Calculated properties

1. PdCaO₃ (P6₃mc): HLE17 (remark: doubtful) electron effective mass 7.27 electron masses
2. CO₂ (Cmce), P = 0.5 GPa: r2SCAN+rVV10 electron effective mass 0.71 electron masses